DFT results

| Compound | Space group | System | Method | Remark | Elastic dipole P, with P$_{ij}$ = P δ$_{ij}$ (positive for expansion of the host) [eV] |
|---|---|---|---|---|---|
| rock-salt TaC | No. 225 | Ag$_\text{Ta}$ center | RPBE | not checked against measurements | 7.5 |
| rock-salt ZrN | Fm-3m | Ti on Zr's site | DFT (r2SCAN) | not checked against measurements | -7.2 |